Computed values

DFT (PBEsol) run on hexagonal ScRu6P4 [P-6m2], after r2SCAN structural relaxation finished: mean Fermi velocity = 3.63 ×10⁵ m/s
transition-state theory on optB88-vdW//r2SCAN+rVV10 run on amorphous Si3N4 with 4.3 NH2 and 4.3 NH per 100 Å² of surface, MoCl5 adsorbed on a full inhibitor layer of dichlorodimethylsilane (bound by SiMe2Cl2 + H* → SiC2H6Cl* + HCl; 2.6 per nm²), less one molecule per cell,, 1.16 nm² surface unit cell, gas-phase pressure of 10 Pa (remark: not checked against measurements; one patch of a glass that a learned potential made; the slab has a lower form; with estimated vibrations) finished: log10 of the equilibrium fractional coverage by the intact molecule, ignoring reactions (400 °C) = -5.3
CCSD(T)//PBE0-D3(BJ) run on gas-phase reaction B(NHtBu)3 → B(NH2)(NHtBu)2 + Me2C=CH2 (remark: not checked against measurements) finished: activation enthalpy at 298 K (one step) = 283.5 kJ/mol
r2SCAN on HSE06 geometries run on 4H-SiC [P6_3mc], Mn-for-Si substitution, 4H polytype, charge -2, spin 5/2, on the hexagonal site of Si, about C3v symmetry, nucleus: Mn with 4 C at 2.06 to 2.07 Å, part of the defect and with the most spin (remark: transition-metal guests' couplings missed their lab check; the orbital term is left out, and may be large) finished: isotropic ⁵⁵Mn hyperfine coupling a = -40.4 MHz, axial ⁵⁵Mn hyperfine coupling b (A∥ = a + 2b) = -0.38 MHz
PBE0-D3(BJ)//ωB97X-D3(BJ) run on gas-phase EI fragmentation pathway MoCl2 + e⁻ → MoCl + Cl⁺ + 2e⁻ (remark: not checked against measurements) finished: thermochemical threshold energy at 0 K = 16.87 eV
PBEsol + harmonic transition-state theory on rescaled r2SCAN geometries and vibrations run on cubic CoAl [Pm-3m], interstitial O (O_i) diffusion, P_H2O = P_H2 = 1 bar, hypothetical dilute solution with compound formation suppressed (remark: not checked against measurements; run without spin, though r2SCAN would give the crystal moments; the barrier differs much at the rougher settings that chose the path) finished: log10 of the permeability in atoms/(m s) (100 °C) = -16.8, log10 of the permeability in atoms/(m s) (400 °C) = -0.3, log10 of the permeability in atoms/(m s) (800 °C) = 7.5
r2SCAN+rVV10 run on zinc blende GaN with Lu on 50% of the cation sites, stress-free, one quasi-random Ga24Lu24N48 cell (remark: not checked against measurements) finished: energy relative to the wurtzite phase = 108.6 meV per formula unit
LAK + Landauer transport run on O interstitial at the asymmetric 86° (8 -9 1 5)/(4 -3 -1 -15) grain boundary in hcp Ru, ML-potential energy ranking 89 of 143 (1 = lowest energy), solute loading 0.97 atoms per nm² (remark: the same calculation in r2SCAN missed its lab check on pure metals' clean boundaries; may depend on the cell's size) finished: specific resistance added to the clean boundary's = 0.063 fΩ m², specific resistance = 0.885 fΩ m², mean electron reflection probability (incident from the (8 -9 1 5) grain) = 56.4 %, mean electron reflection probability (incident from the (4 -3 -1 -15) grain) = 62.1 %, Landauer conductance per area = 0.6698 ×10¹⁵ S/m²
RPBE on r2SCAN+rVV10 geometries run on one Ca atom on a perfect, vacancy-free 1T-SnS2 ML sheet (freestanding) (remark: not checked against measurements) finished: barrier to pass through the sheet from its deepest site = 2.55 eV
RPBE//rev-vdW-DF2 run on adsorbed layer of SiF on Si-terminated C54-TiSi2(111), slab area 1.36 × 10⁻¹⁴ cm² per cell (remark: not checked against measurements) finished: mean formation energy per adsorbate (0.7 per nm², against HF(g), SiH4(g) and H2(g)) = -0.70 eV, mean formation energy per adsorbate (8.8 per nm², against HF(g), SiH4(g) and H2(g)) = -1.00 eV
r2SCAN-D4//rev-vdW-DF2 run on gaseous Ga3(NMe2)3H6 in the saturated vapor over solid Ga3(NMe2)3H6, P21/c phase, molecular solid, 4 formula units in each primitive cell (remark: the same calculation in rev-vdW-DF2 missed its lab check on differences between like compounds; melting and decomposition are ignored; this method overstates metal-organics' vapor pressures, on average over tenfold) finished: mole fraction (at the temperature where the vapor pressure is 1 Torr) = 1
ωB97M(2)//PBE0-D3(BJ) run on gas-phase reaction RuBr3 + NH3 → RuBr2(NH2) + HBr (remark: not checked against measurements; a ground state's spin is unsure) finished: reaction enthalpy at 298 K = 47.6 kJ/mol
transition-state theory on rev-vdW-DF2//r2SCAN+rVV10 run on clean (2×1)-reconstructed Si0.75Ge0.25(001) under −1.0% epitaxial strain, matched to Si, reaction SiH2Cl2(g) → SiHCl2* + H* (dissociative adsorption; SiHCl2 goes to the Ge atom and H to the Si atom) at the two atoms of one dimer (bare Si and bare Ge), slab model with a 2.36 nm² lateral cell (remark: r2SCAN+rVV10 missed its lab check on barriers; one random arrangement of the alloy) finished: log10 of the rate of crossing the barrier in s⁻¹ (from the gas at 1 Torr, per free site, 400 °C) = 0.6, log10 of the rate of crossing the barrier in s⁻¹ (from the gas at 1 Torr, per free site, 600 °C) = 0.8, log10 of the rate of crossing the barrier in s⁻¹ (from the gas at 1 Torr, per free site, 800 °C) = 1.1, log10 of the rate of crossing the barrier in s⁻¹ (from the gas at 1 Torr, per free site, 1000 °C) = 1.2, log10 of the rate constant of crossing the barrier in s⁻¹ (from the adsorbed state, 400 °C) = 8.4, log10 of the rate constant of crossing the barrier in s⁻¹ (from the adsorbed state, 600 °C) = 9.2
r2SCAN+rVV10//rev-vdW-DF2 run on the reaction NH* + O* → OH* + N* on Si-terminated PtSi(011) (axes b < a < c) (remark: not checked against measurements; the surface itself rearranges) finished: reaction energy (each species adsorbed separately) = 0.21 eV
scalar-relativistic r2SCAN run on isolated neutral Pd–I atom pair, most stable electronic state found within the spin-unrestricted approach finished: expectation value of S² (0.35 Å apart) = 0.76, expectation value of S² (0.4 Å apart) = 3.76, expectation value of S² (0.45 Å apart) = 0.76, expectation value of S² (0.5 Å apart) = 0.75, expectation value of S² (0.6 Å apart) = 0.75, expectation value of S² (0.7 Å apart) = 0.76
DFT (r2SCAN) run on cubic NiAl [Pm-3m], tensile axis ∥ [100], all other σ_ij = 0 (remark: past the first instability in r2SCAN) finished: volume change (at 40% tensile strain) = 11.8 %, volume change (at 42.5% tensile strain) = 13.4 %, volume change (at 45% tensile strain) = 15.1 %, volume change (at 47.5% tensile strain) = 16.7 %, volume change (at 50% tensile strain) = 18.4 %, volume change (at 52.5% tensile strain) = 20.1 %
ωB97M-V/C-PCM//B3LYP-D4 run on Si–O bond cleavage in Si(OH)3-OAs(OH)2 (a cluster model of As-doped oxide) by OH⁻ in aqueous solution, associative pathway, 3 additional explicit waters, etchant concentration 1 mol/L (remark: this method missed its lab check) finished: Gibbs energy barrier at 25 °C (largest rise from the reactants or any minimum reached first) = 42.4 kJ/mol, log10 of the Eyring rate per bond in s⁻¹ (25 °C, 1 mol/L of etchant) = 5.4
RPBE//PBE0-D3(BJ) run on gas-phase reaction CH3NCHC(CH2)OH → CH2CCHNCH2 + H2O (remark: not checked against measurements) finished: reaction enthalpy at 298 K = 122.0 kJ/mol
PBE0-D3(BJ) run on the gas-phase reaction Se(NEtMe)2 → Se(NEtMe) + NEtMe finished: Se-N distance to the leaving ligand in the reactant = 1.835 Å, total Wiberg-Mayer bond order to the leaving ligand = 0.92, relaxed force constant of the bond that breaks = 262 N/m, Bader charge on the leaving ligand in the reactant = -0.37 e, electronic dissociation energy to unrelaxed fragments = 190 kJ/mol
ωB97X-D3(BJ) run on gas-phase reaction HfCpCl3 + Si(NH2)3 → HfCpCl2 + SiCl(NH2)3, second reactant: a molecular model of a K centre, which is a threefold Si with an unpaired electron; surface modeled: silicon nitride (remark: another of the model's groups binds in the highest saddle, which may lie too low) finished: activation entropy at 298 K and 1 bar (from separated reactants, doublet path) = -220.0 J/(mol K), zero-point contribution to the activation enthalpy (from separated reactants, doublet path) = 10.1 kJ/mol
RPBE//rev-vdW-DF2 run on reaction RhCp(CO)* → Rh(CO)* + (Cp)* on Rh(211) (remark: this method puts whole depositions too far uphill) finished: reaction energy (each species adsorbed separately) = -0.04 eV
harmonic transition-state theory on r2SCAN+rVV10//rev-vdW-DF2 run on the reaction MoO2(NH)Br* → MoO2NBr* + H* on Mo/N-terminated β-Mo2N(001) (remark: the same calculation in rev-vdW-DF2 missed its lab check on barriers; the program warned about an electronic state) finished: log10 of the forward rate constant in s⁻¹ (200 °C) = -3.7, log10 of the forward rate constant in s⁻¹ (300 °C) = -0.7, log10 of the forward rate constant in s⁻¹ (400 °C) = 1.4
transition-state theory on rev-vdW-DF2//r2SCAN+rVV10 (no better than guessing on published processes) run on clean copper (111) versus OH-terminated amorphous SiO2 (4.1 OH/nm²), initial uptake of TaCl5 after the inhibitor (dimethylamino)trimethylsilane (100 Pa; a layer with a one-molecule gap in each cell wherever it stays), 10 Pa precursor partial pressure (remark: this method missed its lab check on sticking probabilities; first steps on ideal surfaces, not a film's selectivity; one patch of a glass that a learned potential made; the limits are for a further step that takes 1 s or no time; the slab has a lower form; this approach missed its lab check on selectivity) finished: lower limit of log10 of the uptake rate on Cu(111) over that on SiO2 (250 °C) = 1.0, upper limit of log10 of the uptake rate on Cu(111) over that on SiO2 (250 °C) = 6.0
a collision-limit estimate on CCSD(T)//PBE0-D3(BJ) run on gas-phase reaction AsH2Me → AsH2 + Me (remark: not checked against measurements) finished: log10 of an upper bound on the high-pressure rate constant in s⁻¹ (200 °C) = -11.0, log10 of an upper bound on the high-pressure rate constant in s⁻¹ (300 °C) = -6.0, log10 of an upper bound on the high-pressure rate constant in s⁻¹ (400 °C) = -2.4
LAK on r2SCAN geometries run on amorphous InGaZnO4, O atom (bonded to 2 In and 1 Ga at 1.83 to 2.06 Å), defect-free, quenched sample 5 (remark: such values missed their lab check; a learned potential made the glass) finished: quadrupole coupling C_Q of ¹⁷O = 4.90 MHz
r2SCAN ΔSCF on r2SCAN+rVV10 geometries run on bare AlN(10-10), surface N atom (bonded to 3 Al, and to Ru of the adsorbate; level with the adsorbate-free surface's top heavy atom; one of 2 alike) beside intact adsorbed RuCp2, coverage 1.08 per nm² (remark: its lab check passed, but had no case like this; partly dissociated, with a bond stretched by over 18%) finished: core-level N 1s binding energy (from the vacuum level of the adsorbate-free surface, calibrated to one measured line) = 400.79 eV, core-level N 1s binding-energy shift (relative to the substrate's own line) = -0.32 eV, initial-state part of the N 1s shift (relative to the substrate's own line) = 0.01 eV, final-state (screening) part of the N 1s shift (relative to the substrate's own line) = -0.33 eV
rev-vdW-DF2 run on N2 adsorbed on Ru/Si-terminated CsCl-type RuSi(110) (remark: this method missed its lab check on binding energies) finished: harmonic free energy of adsorption at 10 Pa (200 °C) = 0.56 eV, harmonic free energy of adsorption at 10 Pa (300 °C) = 0.78 eV, harmonic free energy of adsorption at 10 Pa (400 °C) = 1.00 eV
DD-r2SCAN run on alpha-quartz SiO2, N at an interstitial site, μ_tot(q = +1) = 0 μB, μ_tot(q = 0) = 1 μB (remark: a lower electronic state was found; such barriers missed their lab check, and real ones can be far lower) finished: classical capture barrier from the configuration-coordinate curves (hole capture at charge 0) = 0.62 eV, Marcus capture barrier (hole capture at charge 0) = 0.55 eV
harmonic transition-state theory on rev-vdW-DF2 run on reaction iPr-amd* → CH3CH(CH3)NC(CH2)NCH(CH3)CH3* + H* on Si-terminated CoSi2(111), iPr-amd: N,N'-diisopropylacetamidinate (remark: this method missed its lab check on barriers) finished: log10 of the forward rate constant in s⁻¹ (200 °C) = 6.8, log10 of the forward rate constant in s⁻¹ (300 °C) = 7.9, log10 of the forward rate constant in s⁻¹ (400 °C) = 8.7, log10 of the backward rate constant in s⁻¹ (300 °C, per site at unit coverages) = 8.5
optB88-vdW//r2SCAN+rVV10 run on Cu2O(100) with 5.6 bridging OH per nm² (a model of copper's native oxide), reaction HfCp(OMe)3 → Hf(C5H5)(OMe)2* + OMe* (with one of the surface's OH pulled off it and onto the Hf, so that the unit has no bond to the surface; HfCp(OMe)3 = (cyclopentadienyl)trimethoxohafnium), 1.43 nm² cell (remark: r2SCAN+rVV10 missed its lab check on barriers) finished: activation barrier (from the adsorbed state) = 0.52 eV, transition-state energy (relative to the separated reactants) = -0.71 eV
HSE06-D3(BJ)//r2SCAN+rVV10 run on clean c(4×4)α-reconstructed GaAs(001) surface, reaction As2(g) → As2* (adsorption of a growth species), slab model with a 1.28 nm² lateral cell (remark: not checked against measurements) finished: adsorption energy (negative if bound) = -1.66 eV
binary-encounter-Bethe (BEB) theory on Hartree-Fock orbitals with an ωB97M-V threshold run on gaseous TaF5(py), name: pentafluoro(pyridine)tantalum (remark: not checked against measurements; Hartree-Fock's electronic state may differ from DFT's) finished: total electron-impact ionization cross section at 12 eV = 0.153 Å², total electron-impact ionization cross section at 15 eV = 0.800 Å², total electron-impact ionization cross section at 20 eV = 2.98 Å², total electron-impact ionization cross section at 30 eV = 8.66 Å², total electron-impact ionization cross section at 50 eV = 14.7 Å², total electron-impact ionization cross section at 70 eV = 17.1 Å²